DFT results

With r²SCAN+rVV10, we obtain for the etch step *AlBr + *Br → AlBr2(g) (the Al is an adatom, and takes Br from the terrace) on Br-covered NiAl(110) (4.3 Br/nm² on the terrace) (0.92 nm² cell) (remark: not checked against measurements; the open-shell product is less sure) an energy change of reaction through to fully separated products of 3.16 eV, a desorption energy of the volatile product of 3.38 eV and a desorption energy of the gaseous product from its lowest adsorbed form found of 3.50 eV.
With GGA-PBEsol, we obtain for Mn substituting for Ni at the coincidence interface of NiAl(110) with O-terminated α-quartz SiO2(0001) (one solute atom per 1.74 nm², matched at 15:8 surface cells, rotated by 30°, SiO2 strained by 2.9% and 0.8%) (remark: not checked against measurements; an idealized interface, with no sites tried inside the SiO2; the partner has distorted) a minimum segregation energy over all sites, relative to a substitutional site in bulk NiAl (negative if bound) of -0.81 eV.
Calculations on an SnS-type monolayer of GeSe (at -2% biaxial strain, uniform polarization reversal at fixed lattice, s is the path length over all atoms) with r²SCAN+rVV10 (remark: not checked against measurements) yield an armchair-direction polar displacement of the metals at reaction coordinate s = 0.14 Å of 0.47 angstrom, an armchair-direction polar displacement of the metals at reaction coordinate s = 0.36 Å of 0.31 angstrom, an armchair-direction polar displacement of the metals at reaction coordinate s = 0.55 Å of 0.17 angstrom, an armchair-direction polar displacement of the metals at reaction coordinate s = 0.76 Å of 0.04 angstrom and an armchair-direction polar displacement of the metals at reaction coordinate s = 0.98 Å of 0.00 angstrom.
With PBE0-D3(BJ), we obtain for the gas-phase reaction SiMe(OMe)3 + NH3 → Si(NH2)(OMe)3 + CH4 (remark: not checked against measurements; the barrier from the reactants' complex may be much higher) a one-step barrier height in enthalpy at 298 K with respect to the free reactants of 194.7 kJ mol⁻¹ and an entropy of the transition state relative to the separated reactants at 298 K and 1 bar, single step of -175 J/(mol K).
With r²SCAN+rVV10, we obtain for MoO2Cl2 adsorbed on bare Ti(0001) (coverage 0.84 per nm², intact) (remark: this method missed its lab check; partly dissociated, with a bond stretched by over 18%; the slab's magnetism is unchecked; the slab's magnetism is probably much exaggerated) an electronic adsorption energy ΔE_ads, exothermic negative of -9.49 eV.
Calculations on an O atom (bonded to 1 In and 2 Ga; 3.32 Å from the defect) at an O vacancy (charge 0; the missing O was bonded to 3 In and 1 Ga; nearest metals Ga at 1.8 Å, In at 1.8 Å, In at 2.2 Å, In at 2.5 Å and Ga at 3.3 Å) in amorphous In-Ga oxide (In:Ga = 1:1) with HSE06 on r²SCAN geometries (remark: such values missed their lab check; a learned potential made the glass) yield a ¹⁷O quadrupole coupling constant (C_Q) of 5.38 MHz.
With rev-vdW-DF2, we obtain for Al(CH3)2Cl2* → Al(CH3)2Cl* + Cl* on Al/Ir-terminated IrAl(110) a d(Al–Cl) at the transition state for the bond being cleaved of 2.93 angstrom, an imaginary frequency of the transition state (magnitude, rigid slab) of 50 1/cm, a net charge on the adsorbate at the saddle point (Bader partitioning) of -0.28 e and a zero-point energy correction to the forward activation energy of -0.01 eV.
Calculations on palladium on a lattice site (Pd_Si) in diamond cubic silicon (in its lowest form at each charge) with r²SCAN yield an isotropic elastic dipole in charge state +2 with the Fermi level at the VBM (positive for lattice expansion) of -0.2 eV.
Calculations on a Ga atom (bonded to 5 O; 3.49 Å from the defect) at an O vacancy holding one H (charge +1; as H on metal; the missing O was bonded to 1 Ga and 3 Zn; nearest metals Ga at 1.7 Å, Zn at 2.1 Å, Zn at 2.1 Å, Zn at 2.3 Å and Ga at 3.0 Å) in amorphous multicomponent oxide with In, Ga and Zn cations in a mole ratio of 1:3:2 with LAK on r²SCAN geometries (remark: such values missed their lab check; a learned potential made the glass) yield a ⁷¹Ga NMR quadrupolar coupling parameter C_Q of 24.5 MHz.
Calculations on a Ga atom (bonded to 6 O at 1.92 to 2.17 Å) in amorphous In-Ga-Zn oxide (In:Ga:Zn = 1:1:2) (defect-free, quenched sample 2) with LAK on r²SCAN geometries (remark: such values missed their lab check; a learned potential made the glass) yield a ⁷¹Ga NMR quadrupolar coupling parameter C_Q of -8.8 MHz.
With HSE06, we obtain for a Ga atom (bonded to 1 O at 1.90 Å and 3 N at 1.92 to 1.95 Å; 0.9 Å into the GaN from the interface at the Ga face (0001) of GaN) in a stack of Al2SiO5/GaN(0001) interface (remark: one small model of the interface) a ground-state Ga partial charge from intrinsic atomic orbitals of 0.93 e.
With transition-state theory on HSE06-D3(BJ) on r²SCAN+rVV10 geometries, we obtain for a free-standing graphene sheet with one Xe atom on it and a V_6 pore (one missing hexagon) whose 6 edge atoms are replaced by N (remark: not checked against measurements; rough, by a factor of ten or more; no tunnelling) a log10 of the permeation rate per pore in s⁻¹ from the gas at 1 bar and 25 °C of -28.0 and a log10 of the permeation rate per pore in s⁻¹ from the gas at 1 bar and 400 °C of -9.2.
Calculations on the gas-phase reaction BeEt2 → BeHEt + C2H4 with ωB97M(2)//PBE0-D3(BJ) (remark: not checked against measurements) yield an enthalpy of activation at 298 K (one step) of 139.7 kJ mol⁻¹.
With optB88-vdW//rev-vdW-DF2, we obtain for the reaction CHNH* → CH* + NH* on Al-terminated Al3Ti(110) (remark: the same calculation in rev-vdW-DF2 missed its lab check) a reaction barrier measured from the adsorbed reactant of 0.52 eV.
Calculations on an ordered monolayer of the carboxylic acid C13H26O2 (R-COOH → RCOO* + H*, R = dodecyl, H* on a surface anion) on clean alpha-Al2O3 (0001) (2.56 molecules per nm², 1 per cell) with rev-vdW-DF2 (remark: this kind of calculation missed its lab check; such changes were mostly too negative) yield a work function shift relative to the uncoated surface, from the vacuum potential step in the absence of band bending of -0.22 eV.
With ωB97M-V//ωB97X-D3(BJ), we obtain for gas-phase bond cleavage in SiHBr2I⁻ yielding SiBr2I + H⁻ (remark: not checked against measurements) a ΔE of dissociation at 0 K of 4.08 eV.
With DD-r²SCAN, we obtain for Sn on Al's site in wurtzite AlN (P63mc) (net spin 0 μB at charge +1 and 1 μB at charge 0) (remark: one charge is never the lowest (negative U); such barriers missed their lab check, and real ones can be far lower) an electron capture barrier from Marcus theory (initial charge state +1) of 0.02 eV.
Calculations on an adlayer of NH2 on Al-terminated Al3Ta(110) (1.4 nm² cell) with rev-vdW-DF2 yield a work function at an adsorbate density of 5.7 nm⁻² of 2.56 eV, a q_Bader per adsorbate (average, 5.7 nm⁻²) of -0.94 e and a work function at an adsorbate density of 7.2 nm⁻² of 2.44 eV.
Calculations on one H2 molecule in amorphous C96H54 (a-C:H, [H] = 36 at.%) (at one cell's lowest site, centred 2.8 Å from the nearest atom of the undisturbed glass, closest contact H to H 2.56 Å) with r²SCAN+rVV10 (remark: not checked against measurements; the glass is a bond-switching model) yield a solution energy (relative to the free gas, negative if bound) of -0.13 eV and a vibrational zero-point contribution to the solution energy E_sol of 0.04 eV.
With ωB97M-V/SMD//B3LYP-D4 with no outer waters and a literature proton hydration energy, we obtain for the aqueous equilibrium HI ⇌ I⁻ + H⁺ (remark: this method missed its lab check; the method's mean absolute error on like measurements is 3.0 log units) a negative base-10 logarithm of the acid dissociation constant at 25 °C of -9.5 and a Δ_rG° at 25 °C of -54.5 kJ mol⁻¹.
With LAK ΔSCF on r²SCAN geometries, we obtain for an O atom (of a hydroxyl; neighbours Zn at 2.03 Å (which has 5 O), In at 2.18 Å (6 O), In at 2.36 Å (6 O); H at 1.000 Å; 1.0 Å from the defect) at interstitial H (charge -1; as a hydroxyl; nearest metals Zn at 2.5 Å, In at 2.6 Å, In at 2.8 Å, In at 2.9 Å and In at 2.9 Å) in indium zinc oxide (amorphous, 5 In per 1 Zn) (remark: a learned potential made the glass; it may ionize in a larger cell; metals trap two of the electrons, and in HSE06 such forms are almost never as stable as charge +1; includes a lasting rearrangement of the glass; without the cell's charged background, about 0.2 eV higher per unit of positive charge) an O 1s core-level binding energy shift relative to the O average in the defect-free film of 1.03 eV.
Calculations on CaPt2Ge2 (P4/nmm) (r2SCAN structure) with r²SCAN yield an average Fermi velocity of 6.57 ×10⁵ m/s.
With GGA-PBEsol, we obtain for hexagonal lutetium ruthenium boride (LuRu3B2) (P6/mmm) (r2SCAN structure) an average Fermi velocity of 4.58 ×10⁵ m/s.
Calculations on gaseous YH (name: yttrium monohydride) with binary-encounter-Bethe (BEB) theory on Hartree-Fock orbitals with an ωB97M-V threshold (remark: not checked against measurements; Hartree-Fock's electronic state may differ from DFT's) yield a total ionization cross section at an incident electron energy of 50 eV of 7.34 Å², a total ionization cross section at an incident electron energy of 70 eV of 6.83 Å², a total ionization cross section at an incident electron energy of 100 eV of 6.05 Å², a total ionization cross section at an incident electron energy of 200 eV of 4.28 Å², a total ionization cross section at an incident electron energy of 500 eV of 2.33 Å² and a total ionization cross section at an incident electron energy of 1000 eV of 1.38 Å².